First-principles data

wurtzstannite CZTS by r²SCAN -> calculated density 4.60 g/cc, energy relative to the most stable decomposition products 10 meV per atom, cohesive energy per atom 3.61 eV per atom [measured: Cu2ZnSnS4 (I-4): density = 4.404 g/cm³ (single crystal)]
Sr₇GeN₆ (Pbcn, orthorhombic) by a photodiode's simulation (drift-diffusion, with HSE06's gap and AMSET on r²SCAN's bands) -> photodiode f_3dB 4.46 GHz, bandwidth-efficiency product (BEP) 4.46 GHz, photodiode saturation current density 461.2 A/cm², quantum efficiency at a wavelength of 355 nm 100 %
Mo₂CaO₄ (Fd3̄m, cubic), temperature: 300 by Boltzmann equation in the hybrid HSE06 -> mode-averaged relative phonon linewidth ⟨Γ/ω⟩ (HSE06 + BTE, 300 K) 6.76 %
Sn₃AuNa₂ (P6₃/mmc, hexagonal) by r²SCAN -> net spin moment 0.00 μB per atom
Zn₂Ba₃Sb₄ (C2/m, monoclinic) by r²SCAN+rVV10 -> net spin moment 0.00 μB per atom
Ir₂Mg₃P₂ (0 1 1) surface (Cmcm, orthorhombic) by r²SCAN -> surface formation energy 1.26 J/m2
WTi₄N₄ (0 0 1) surface (I4/m, tetragonal) by r²SCAN -> vacuum work function 3.03 eV
AuCrTe2 (R3m) by Boltzmann equation in the hybrid HSE06 -> mode-averaged relative phonon linewidth ⟨Γ/ω⟩ (HSE06 + BTE, 300 K) 21.18 %
Sn₂Mo (I4/mmm, tetragonal) by r²SCAN -> B0 136 GPa
Ag2HgGeSeS3 (Cm) by r²SCAN, without spin-orbit coupling, averaged at 300 K, over all directions -> mean hole effective mass mh* 0.97 m₀
Cd₄MgTe₅ (I4̄m2, tetragonal) by HSE -> net spin moment 0.00 μB per atom
Cd₂HgTe₃ (Cmc2₁, orthorhombic) by r²SCAN+rVV10 -> lattice thermal conductivity along the most conductive direction at 300 K (BTE, r2SCAN) 0.98 W m⁻¹ K⁻¹
Ba(SH)I (P63mc) by an optimally tuned hybrid with spin-orbit coupling -> calculated band gap 5.94 eV
HfCa₆O₈ (Fm3̄m, cubic) by r²SCAN+rVV10 -> calculated density 4.24 g/cc, energy relative to the most stable decomposition products 21 meV per atom, cohesive energy per atom 6.25 eV per atom
VMnCuO₄ (Cmcm, orthorhombic) by r²SCAN+U+rVV10 -> rigidity modulus 44 GPa, Young's modulus 118 GPa
Sn₃Zr₂Si (Pmma, orthorhombic) by r²SCAN -> B0 94 GPa
zinc silicate-III (Pnma, orthorhombic) by r²SCAN+rVV10 -> calculated density 4.33 g/cc, energy relative to the most stable decomposition products 14 meV per atom, cohesive energy per atom 5.07 eV per atom [measured: Zn2SiO4 (willemite, R-3): density = 4 g/cm³]
ZnCdSb₂ (P2₁2₁2₁, orthorhombic), gap: HSE06 by Meep, on r²SCAN+rVV10 with the gap of HSE06 -> mask ΔBF between two pitches 14.6 nm, image contrast of the mask's dense lines 92.3 %
YNdCl₃ (C2/m, monoclinic) by Boltzmann equation in r²SCAN+rVV10 -> off-diagonal fraction κOD/κL at 300 K (BTE, r2SCAN) 2.43 %, κL,max/κL,min at 300 K (r2SCAN, BTE) 3.52, lattice thermal conductivity along the least conductive direction at 300 K (BTE, r2SCAN) 1.82 W m⁻¹ K⁻¹, r2SCAN BTE mode-averaged phonon linewidth normalized by frequency at 300 K 1.16 %, mean phonon thermal conductivity κph at 300 K calculated using r2SCAN with van der Waals corrections 3.91 W m⁻¹ K⁻¹
HfTe (P4/nmm, tetragonal) by the bands' velocities (r²SCAN, with PBEsol's spin-orbit correction) -> unscreened free-carrier plasma energy (r2SCAN meta-GGA, any SOC correction included) 2.00 eV
SnHfO₄ (Cmmm, orthorhombic) by r²SCANh -> static relative permittivity 15.7
PtTeBr₂ (P1̄, triclinic) by AMSET (on HSE06's bands) -> μe in the photodiode 36.9 cm²/(V s), hole drift mobility in the photodiode 11.4 cm²/(V s)
Mo2O3 (R-3c) by r²SCAN+U -> net spin moment 0.00 μB per atom
AlMoSi (101̄0) surface (P3₂12, trigonal) by r²SCAN -> surface formation energy 2.23 J/m2